DFT results

| Formula | Space group | System | Theory | Remark | Result |
|---|---|---|---|---|---|
| Sn3Pb2SrSe9 | No. 5 | - | PBEsol | - | average distance from Pb to its 7 nearest neighbors 3.216 angstrom; average distance from Sr to its 7 nearest neighbors 3.180 angstrom |
| Al3RhMg3Si2 | No. 157 | neutral B_i, 54-atom cell, from the pure elements | HSE06 | doubtful: it includes the strain energy of another functional's geometry | E_f 0.8 eV |
| Pt3TaMg2(1 0 1) | No. 123 | 11.1 Å film | PBEsol | - | electronic density of states near the Fermi level (within about 0.2 eV) 0.455 states/eV per atom |
| ScMnAl | Imma | - | AM05 | - | electronic density of states near the Fermi level (within about 0.4 eV) 1.088 states/eV per atom |
| SnGeSSe3 | No. 156 | - | LDA | - | theoretical gap between the highest occupied and lowest unoccupied levels 0.000 eV |
| InPt4Ba | No. 216 | neutral V_In, 24-atom cell | r2SCAN+SOC | - | electronic density of states near the Fermi level (within about 0.4 eV) 0.463 states/eV per atom |
| Zn6Au2Pd(1 0 0) | No. 12 | 4.2 Å film | r2SCAN | - | WF 4.1 eV |
| LiNbO3-type TiZnO3 | - | Mo_Ti, 1 in 8 | r2SCAN | - | substitutional energy 4.5 eV |
| In2Ag2GeO6 | No. 12 | - | SevenNet-0 (machine-learned potential) | - | heat of formation -1.2 eV/atom |
| La2AgF8 | C2/m | - | SevenNet-l3i5 (machine-learned potential) | - | polycrystalline shear modulus in the Voigt-Reuss-Hill approximation 16.88 GPa; aggregate Young's modulus Y (VRH) 43.30 GPa; Poisson's ratio (Voigt–Reuss–Hill average) 0.282; longitudinal sound speed in the polycrystalline material 3.454 km/s; transverse elastic wave velocity in the polycrystal 1.902 km/s; elastic Debye temperature θD 243.6 K |
| Co9B2Si4 | I-42m | neutral Co vacancy (12-fold site), 30-atom cell | r2SCAN+rVV10 | - | electronic density of states near the Fermi level (within about 0.4 eV) 0.548 states/eV per atom; near-EF spin polarization -24.09 %; net magnetic moment of the simulation cell (spin only) 11.08 μB; largest local spin magnetic moment μ_spin 1.032 μB |
| Ca2PtAu | P4/mmm | In substituting for Au, 1 in 8 | PBEsol | - | electronic density of states near the Fermi level (within about 0.4 eV) 0.431 states/eV per atom |